compound; space group; system; method; result
fcc Ir; Fm-3m; +1.5% shear deformation between [110] and [001]; SCAN; "DOS within ~0.2 eV of EF 0.770 states/eV per atom; average electron speed at the Fermi level 8.978 10⁵ m/s; energy relative to the unstrained structure 3.037 meV per atom; shear stress component 4.680 GPa"
Cu3Mn3Se8; R-3m; parallel magnetic moments; HISS; net magnetic moment μ 0.57 μB per atom